Bi on In's site in free-standing monolayer InSe | rev-vdW-DF2 (remark: a lower bound, as the guest's own compounds aren't counted; not checked against measurements) | neutral defect formation energy under In-rich conditions, with μ_Bi referenced to solid Bi 1.35 eV | neutral defect formation energy under Se-rich conditions, with μ_Bi referenced to solid Bi 0.47 eV
a free-standing (010) film of 8 cation layers cut from non-polar orthorhombic (Pbcn) ZrO2, indexed on a 5.0 × 5.6 × 5.2 Å cell, bare | r2SCAN+rVV10 (remark: not checked against measurements; the Pbcn crystal isn't quite a minimum; the film left that phase as it relaxed, and what it became depends on the search) | excess normal force per unit width per face along the 5.03 Å cell edge (positive in tension) 0.84 N/m | surface excess stress per side of the slab, at right angles to the 5.03 Å cell axis (negative if compressive) 7.15 N/m | magnitude of the excess stress σ$_{xy}$ per face (x along the 5.03 Å cell edge) 5.53 N/m
orthorhombic nickel monosilicide (NiSi) in Pnma, no. 62, vacancy-mediated molybdenum diffusion, Ni sublattice, paired with V_Ni, lattice parameters b < a < c, rich limits at the elemental references or the onset of spontaneous vacancy formation, other compounds not considered | optB86b-vdW on r2SCAN geometries (remark: the same calculation in r2SCAN missed its lab check; diffusion in real samples may be far faster) | Q with thermal equilibrium vacancies (Ni-rich limit) 3.75 eV | Q with thermal equilibrium vacancies (Si-rich limit) 2.77 eV
SiMe2(NMe2)2 adsorbed on bare rutile TiO2(110), 0.87 intact molecules per nm² | HSE06-D3//r2SCAN+rVV10 (remark: not checked against measurements; depends on the slab's thickness) | adsorption energy (negative if bound) -1.56 eV
the gas-phase dissociation GaH3(PH3) → GaH2(PH3) + H | CCSD(T)//ωB97X-D3(BJ) (remark: not checked against measurements) | bond cleavage energy at 0 K 3.45 eV
amorphous SiO$_{2}$ with 4.1×10¹⁴ OH/cm², reaction [C5H7O2]* + MoO2Cl2 → Cl* + [C5H7O2]MoO2Cl* at a full inhibitor layer of acetylacetone (enol) (bound by Hacac → C5H7O2* + H*; 0.7 per nm²), surface cell area 1.45 nm² | r2SCAN+rVV10 (remark: one patch of a glass that a learned potential made; the slab has a lower form) | net Bader charge of the reacting Si atom at the TS 3.30 e | net Bader charge of the reacting O atom at the TS -1.21 e | net Bader charge of the reacting Mo atom at the TS 2.56 e | net Bader charge of the reacting Cl atom at the TS -0.75 e
HfO$_{2}$, orthorhombic Pbca, antipolar, V_O site fraction 3.12%, uncompensated, pseudomorphic to the polar phase's (001) plane biaxially strained by 0%, adopting its own minimum-energy orientation, Hf$_{32}$O$_{62}$ cell | r2SCAN+rVV10 | effective coordination number of hafnium 6.6 | average length of bonds to Hf 2.130 Å | effective coordination number of oxygen 3.4 | average length of bonds to O 2.128 Å
fluorine-terminated m-ZrO$_{2}$($\bar{1}$11) with a F surface density of 18.0 nm⁻², reaction Zr* + 4 F* + 3 HI(g) → Zr vacancy + ZrFI3(g) + 3 HF(g) at a top Zr atom (originally bonded to already come out onto the surface, 6.4 Å from its site, and has 6 F), reconstructed surface, 1.33 nm² cell | HSE06-D3(BJ)//r2SCAN+rVV10 (remark: r2SCAN+rVV10 missed its lab check on which materials etch; the surface has many rebuilt forms, and lower ones may exist; the surface is metastable, as it has a lower form) | overall reaction energy, normalised to the number of atoms removed 3.08 eV
electron-impact polar dissociation of Bi(OH) gas to OH⁻ + Bi⁺ | ωB97M-V//ωB97X-D3(BJ) (remark: not checked against measurements; an atom's spin-orbit lowering may be too small) | thermochemical threshold at 0 K 8.27 eV
chlorine atom replacing rhodium at the Σ3 [1-10](111) symmetric tilt grain boundary in RhAl of CsCl type, most energetically favourable site, 1 impurity atom per 0.61 nm² | r2SCAN | minimum Cl-Al distance from the solute 2.52 Å | minimum Cl-Rh distance from the solute 2.82 Å | volume of the Voronoi polyhedron around the Cl solute 16.3 Å^3
OH-covered Si-terminated tetragonal MoSi$_{2}$(112), supercell area of 1.24 nm² | rev-vdW-DF2 (remark: not checked against measurements; the surface itself rearranges) | E$_{form}$ per adsorbate (mean, 6.5 nm⁻², reference states H$_{2}$O(g), H$_{2}$(g)) -1.19 eV | E$_{form}$ per adsorbate (mean, 9.7 nm⁻², reference states H$_{2}$O(g), H$_{2}$(g)) -1.08 eV | E$_{form}$ per adsorbate (mean, 11.3 nm⁻², reference states H$_{2}$O(g), H$_{2}$(g)) -1.04 eV | E$_{form}$ per adsorbate (mean, 12.9 nm⁻², reference states H$_{2}$O(g), H$_{2}$(g)) -1.02 eV
TiN(111), with a full layer of O in the places of the next N, and H on one O in three, F atom (in F2N; bonded to N; accepting an H bond from O) of reacted NF3 (split into F2N (on Ti) and F (on Ti)), coverage 1.08 per nm² | PBEsol ΔSCF on r2SCAN+rVV10 geometries (remark: its lab check passed, but had no case like this; an idealized termination; other products may be lower) | BE(F 1s) relative to the Fermi edge with single-line experimental calibration 686.41 eV
amorphous Ga-Zn oxide (Ga:Zn = 2:1), O atom (bonded to 3 Zn; 1.88 Å from the defect) at interstitial H (charge -1; as a hydroxyl; nearest metals Zn at 2.6 Å, Zn at 2.6 Å, Zn at 2.6 Å, Zn at 2.7 Å and Zn at 2.7 Å) | HSE06 on r2SCAN geometries (remark: such values missed their lab check; a learned potential made the glass; metals trap two of the electrons, and in HSE06 such forms are almost never as stable as charge +1; includes a lasting rearrangement of the glass) | ¹⁷O quadrupole coupling C_Q (eQV_zz/h) 2.34 MHz
an isolated pair of neutral Ag and Te atoms, lowest electronic state found, relative to the separate atoms | scalar-relativistic ωB97M-V (remark: not checked against measurements) | pair potential V(r) at r = 1.4 Å 46.53 eV | pair potential V(r) at r = 1.5 Å 29.54 eV | pair potential V(r) at r = 1.6 Å 18.49 eV | pair potential V(r) at r = 1.8 Å 6.423 eV | pair potential V(r) at r = 2 Å 1.132 eV | pair potential V(r) at r = 2.2 Å -1.114 eV
clean RuAl(110) slab, surface Ru atom (bonded to H, 6 Al and 4 Ru; 0.1 Å above the adsorbate-free surface's top heavy atom; one of 2 alike) beside intact adsorbed GaEt3, coverage = 1.00/nm2 | r2SCAN ΔSCF on r2SCAN+rVV10 geometries (remark: its lab check passed, but had no case like this; partly dissociated, with a bond stretched by over 18%; its calibration, in a metal, may not carry over; at best metastable, as a reacted form is lower) | BE(Ru 3d5/2) relative to the Fermi edge with single-line experimental calibration 278.56 eV
the reaction WCl5* + SiH3* → WCl4* + SiH3Cl* on Si-terminated tetragonal WSi2(112) | harmonic transition-state theory on rev-vdW-DF2 (remark: this method missed its lab check on barriers; the saddle is mainly another motion than the bond's breaking; a reactant or product has no intact minimum; further bonds break past the saddle) | log10 of the forward rate coefficient in s⁻¹ per surface site at 200 °C, for unit coverages of the reactants 8.0 | log10 of the forward rate coefficient in s⁻¹ per surface site at 300 °C, for unit coverages of the reactants 8.5 | log10 of the forward rate coefficient in s⁻¹ per surface site at 400 °C, for unit coverages of the reactants 8.9
interstitial H near the interfaces of the HfO$_{2}$/SiO$_{2}$/Si(110) structure, 0.1 Å into the amorphous SiO2 from interface 3, the second interface of SiO2 with HfO2, bonded to 1 O at charge +1, bonded to 2 Hf at charge -1 | TASK (remark: one site in one model; the same calculation in HSE06 missed its lab check) | spacing of the (q/q−1) and (q+1/q) charge transition levels, U_eff = ε(q/q−1) − ε(q+1/q), at q = 0 -2.85 eV
gas-phase dissociative ionization e⁻ + TiMeF → TiMe + F⁺ + 2 e⁻ | CCSD(T)//ωB97X-D3(BJ) (remark: not checked against measurements) | thermochemical threshold at 0 K 23.88 eV
the aqueous equilibrium [VO(H2O)5]²⁺ ⇌ [VO(OH)(H2O)4]⁺ + H⁺ | r2SCAN-D4/SMD//B3LYP-D4 with 12 explicit outer waters (remark: the same calculation in ωB97M-V/SMD missed its lab check; the method's mean absolute error on like measurements is 2.6 log units; a structure keeps a stray imaginary mode) | pK_a at 25 °C 1.0
amorphous HfO$_{2}$ with one added Ir atom, net charge +1, Fermi energy at midgap, cell average over ground-state sites | r2SCAN+rVV10 on r2SCAN geometries (remark: not checked against measurements; a learned potential made the glass; the glass settled further in some cells) | dissolution energy relative to bulk Ir 2.60 eV | incorporation energy relative to an isolated Ir atom -4.98 eV
hydroxylated m-HfO$_{2}$($\bar{1}$11) (2.3 terminal OH nm⁻², 2.3 bridging OH nm⁻²), reaction O-H* + HfCp(NMe2)3 → O-Hf(C5H5)(NMe2)2* + HNMe2 (first ligand exchange), 1.31 nm² supercell | RPBE//r2SCAN+rVV10 (remark: r2SCAN+rVV10 missed its lab check on barriers; a barrierless path may exist; a higher saddle may lie on the way; a lower path may exist; includes a rearrangement after desorption) | overall activation energy, largest rise from any state to a later one, with desorption included 2.47 eV
β-Si3N4(0001) with 6.0 NH2 and 6.0 NH per nm², etch step (*N)2(*NH)Zr(NH2) + HCl(g) → (*N)2(*NH)ZrCl + NH3(g) (HCl replacing NH2; Zr in place of the reacting Si atom; the site also has a dative bond to *NH), 1.50 nm² cell | rev-vdW-DF2//r2SCAN+rVV10 (remark: not checked against measurements) | reaction energy from separated reactants to separated products -1.45 eV | ΔE (separated reactants → adsorbed products) -1.84 eV | desorption energy E$_{des}$ of the volatile product 0.39 eV
hexagonal cadmium sulfide (CdS) in P6$_{3}$mc, no. 186, Na_Cd at the (0001) I2 stacking fault, q = -1 | PBEsol on r2SCAN geometries (remark: not checked against measurements) | dopant segregation energy at the site closest to the fault plane, taken from the side of the polar fault with the lower dopant energy, negative values meaning segregation is favored 0.043 eV | dopant segregation energy at the most favorable site near the fault, taken from the side of the polar fault with the lower dopant energy, negative values meaning segregation is favored 0.011 eV
formation of Al(CH$_{3}$CH(CH$_{2}$)CH$_{3}$)2* and I* from Al(CH$_{3}$CH(CH$_{2}$)CH$_{3}$)2I* on the Al$_{3}$Ti(110) slab terminated by Al atoms | optB88-vdW//rev-vdW-DF2 (remark: the same calculation in rev-vdW-DF2 missed its lab check; no saddle, as the path falls straight to the products; further bonds break past the saddle; the top lies below the separated reactants or products) | top of the proposed energy profile, referenced to the adsorbed reactant -0.08 eV | apparent barrier along the proposed path, referenced to the gas-phase reactant -1.57 eV
thermal ALD of IrAl on Al/Ir-terminated IrAl(110) from Ir(EtCp)(cod), then Al(CH3CH(CH2)CH3)3, doses: 10 Pa for 2 s then 100 Pa for 10 s, with 5 s purges, cod: 1,5-cyclooctadiene | a mean-field microkinetic model on r2SCAN+rVV10//rev-vdW-DF2 (worse than guessing on published processes) (remark: this model missed its lab check; the model has no sink for the precursor's carbon, so any that stays limits growth; no growth of IrAl, with solid C favoured; that may be false, as this functional puts deposition too far uphill) | net growth per cycle (GPC) of Al at 100 °C 0.00 atoms/nm² | net growth per cycle (GPC) of Ir at 100 °C 0.00 atoms/nm² | net growth per cycle (GPC) of Al at 400 °C 0.00 atoms/nm² | net growth per cycle (GPC) of Ir at 400 °C 0.00 atoms/nm²
rutile GeO2 in P42/mnm, N on O's site, charge +2, spin 1/2, about C1 symmetry, nucleus: Ge with 6 O at 1.81 to 1.98 Å, 2.72 Å from the atom with the most spin | PBEsol on HSE06 geometries (remark: this charge is never the stable one) | C$_{Q}$(⁷³Ge) 12.5 MHz | Voronoi spin population of the atom 0.011 electrons
CuAu-I ordered InGaAs$_{2}$ in P$\bar{4}$m2, no. 115, O$_{i}$, ordered phase of the alloy, lowest-energy point on the hopping path | HSE06 (remark: a rival form or path lies close; not checked against measurements) | relaxation volume of the defect with charge 0 13.9 Å^3
Ru(0001) (clean), band of the symmetric Ru-F stretch of F bonded to three Ru (one mode per cell) at the reacting site before the step F* + H* → HF (earlier: HF dissociates at a bond to H), 1.0 nm² surface cell | rev-vdW-DF2 (remark: such values missed their lab check in r2SCAN+rVV10) | harmonic frequency 367 1/cm
Nb2B3 in Cmcm, r2SCAN structure, axes c < a < b | PBEsol + Boltzmann transport with a constant relaxation time (remark: the same calculation in r2SCAN missed its lab check on Hall coefficients for a constant mean free path) | initial slope dρ_H/dB of the ordinary Hall resistivity for B ∥ a at 295 K (negative if electron-like) -0.995 ×10⁻¹⁰ m³/C | 295 K ordinary Hall coeff. (low field, B along b, − for electrons, + for holes) -0.701 ×10⁻¹⁰ m³/C | normal Hall coefficient at 295 K in a weak magnetic field parallel to c (negative for n-type conduction) -2.37 ×10⁻¹⁰ m³/C | orientationally averaged weak-field ordinary Hall coefficient at 295 K -1.36 ×10⁻¹⁰ m³/C
low-density amorphous InGaZnO$_{4}$ (5.53 g/cm³), O atom (bonded to 2 In and 1 Zn; 2.78 Å from the defect) at interstitial H (charge -1; as H on metal; nearest metals In at 2.0 Å, In at 2.0 Å, Zn at 2.4 Å, Zn at 2.9 Å and In at 3.1 Å) | r2SCAN (remark: such values missed their lab check; a learned potential made the glass; usually not the lowest form at this charge) | ¹⁷O quadrupole coupling C_Q (eQV_zz/h) 5.53 MHz | asymmetry parameter η of the electric field gradient tensor 0.37
hexagonal scandium copper silicide ScCuSi in P$\bar{6}$2m, no. 189, r2SCAN-optimized geometry | HSE06 | areal ballistic conductance for transport normal to the (0001) plane 0.208 ×10¹⁵ S/m² | areal ballistic conductance for transport normal to the (10$\bar{1}$0) plane 0.120 ×10¹⁵ S/m² | areal ballistic conductance for transport normal to the (11$\bar{2}$0) plane 0.116 ×10¹⁵ S/m² | areal ballistic conductance for transport normal to the (10$\bar{1}$1) plane 0.186 ×10¹⁵ S/m²
Co(0001) (clean surface), C atom (in CH3; bonded to 3 H, and to 3 Co of the surface; one of 2 alike) of reacted Pt(MeCp)Me3 (split into C7H10Pt (on Co) and 2 × CH3 (on Co)), coverage = 1.19/nm2 | r2SCAN ΔSCF on r2SCAN+rVV10 geometries (remark: its lab check passed, but had no case like this; other products may be lower) | BE(C 1s) relative to the Fermi edge with single-line experimental calibration 283.56 eV